{"formula": "ordered Sn0.5Ge0.5Se0.5S0.5", "sg": "Pm", "xc": "rVV10", "density [g/cm³]": 4.912, "mean distance to the nearest neighbour [Å]": 2.623, "lattice constant a [Å]": 4.547, "lattice constant b [Å]": 3.990, "lattice constant c [Å]": 11.27, "β of the conventional cell [°]": 90.42}
{"formula": "ordered W0.75Mo0.25Te2", "sg": "Pm", "xc": "rev-vdW-DF2", "density of states within about 0.4 eV of the Fermi level [states/eV per atom]": 0.289}
{"formula": "hafnium nickel antimonide HfNi2Sb", "sg": "P63/mmc", "case": "(10-10) surface, 3.6 Å thin film", "xc": "GGA-PBEsol", "density of states within about 0.2 eV of the Fermi level [states/eV per atom]": 1.047}
{"formula": "Pd-Ga compound PdGa5", "sg": "I4/mcm", "case": "In_Pd defect, substitution level 1/4", "xc": "GGA-PBEsol", "remark": "doubtful", "substitution energy [eV]": 2.8}
{"formula": "Al2NP", "sg": "P3m1", "xc": "HSEsol", "calculated smallest direct gap [eV]": 0.178}
{"formula": "(11-20) ordered Ta0.5Nb0.5C surface", "sg": "R-3m", "case": "7.9 Å thin film", "xc": "r2SCAN+SOC", "density of states within about 0.2 eV of the Fermi level [states/eV per atom]": 0.412}
{"formula": "CoNiGeSi3", "sg": "R3m", "case": "Pt_Ni defect, substitution level 1/4", "xc": "r²SCAN", "density of states within about 0.4 eV of the Fermi level [states/eV per atom]": 0.216}
{"formula": "lithium thiogallate (LiGaS2)", "case": "slab cut parallel to the (11-20) plane, thickness t ≈ 8 Å (ordered-cell indices), Se substitution at the outermost S sites", "xc": "GGA-PBEsol", "mean distance to the nearest neighbour [Å]": 2.262, "height between the outermost atoms [Å]": 6.897, "distance from a replaced site to the nearest atom of the rest of the film [Å]": 2.237}
{"formula": "ordered In0.8Al0.2P0.4As0.6", "sg": "R3m", "xc": "GGA-PBE", "remark": "without LO-TO splitting", "highest zone-center phonon frequency [cm⁻¹]": 358}
{"formula": "tetragonal LaC2", "sg": "I4/mmm", "case": "(100) surface, 7.8 Å film", "xc": "MACE-MPA-0 (machine-learned potential)", "surface energy [J/m²]": 1.1}
{"formula": "ZrTiH2", "sg": "P-4m2", "case": "neutral H vacancy (next to 4 Ti), 32-atom cell", "xc": "GGA-PBE", "density of states within about 0.4 eV of the Fermi level [states/eV per atom]": 0.648}
{"formula": "cerium aluminum silicide CeAlSi", "sg": "I41md", "case": "(110) surface, 4.4 Å thin film", "xc": "GGA-PBEsol", "surface energy [J/m²]": 1.3}
{"formula": "lanthanum lutetium scandium oxide La2LuScO6", "sg": "Pm", "xc": "r²SCAN", "remark": "doubtful: it includes the strain energy of another functional's geometry", "formation energy [eV per atom]": -3.7}
{"formula": "manganese iridium nitride Mn3IrN", "sg": "R-3m", "xc": "GGA-PBEsol", "remark": "not the ground state", "net magnetic moment [μB per atom]": 1.7}
{"formula": "yttrium scandium aluminum oxide Y2ScAlO6", "case": "slab cut parallel to the (11-20) plane, approximately 8 Å thick, with Se on the outermost O sites", "xc": "HSEsol", "electron affinity [eV]": 3.7}
{"formula": "(11-20) ordered Mg0.5Zn0.5O surface", "sg": "P3m1", "case": "8.2 Å thin film", "xc": "HSE", "ionization potential [eV]": 6.7}
{"formula": "(110) tetragonal tungsten disilicide surface", "case": "11.3 Å thin film", "xc": "GGA-PBEsol", "density of states within about 0.2 eV of the Fermi level [states/eV per atom]": 0.473}
{"formula": "Co-Fe compound CoFe", "case": "slab cut parallel to the (110) plane, approximately 12 Å thick, with Pt on the outermost Fe sites", "xc": "GGA-PBE", "net magnetic moment [μB per atom]": 1.8}
{"formula": "ordered Ge0.5Si0.5O2", "sg": "P-421m", "xc": "PET-OMat-S+D3(BJ) (machine-learned potential)", "volume [Å³ per atom]": 9}
{"formula": "CdMg5Se6", "sg": "P3m1", "xc": "DFT-LDA", "formation energy [eV per atom]": -1.1}
{"formula": "ordered NbS1.5Te0.5", "sg": "Pmn21", "case": "nanosheet, number of layers: 3", "xc": "PBE+D3(BJ)", "density of states within about 0.2 eV of the Fermi level [states/eV per atom]": 0.755}
{"formula": "Ba2ZrTiO6", "sg": "Pmm2", "case": "In substituting for Ti, 1 in 4", "xc": "GGA-PBE", "remark": "doubtful: the moment doesn't fit the electron count, so bands are partly filled on this k-mesh", "net spin moment of the cell [μB]": 0.885, "largest spin moment on one atom [μB]": 0.101}
{"formula": "In4Te3", "sg": "R-3m", "case": "(10-11) surface, 7.4 Å film", "xc": "PET-OMAD-S (machine-learned potential)", "surface energy [J/m²]": 0.4}
{"formula": "(11-20) ordered Ga0.5Al0.5Sb surface", "sg": "R3m", "case": "4.4 Å thin film", "xc": "GGA-PBE", "ionization potential [eV]": 5.0}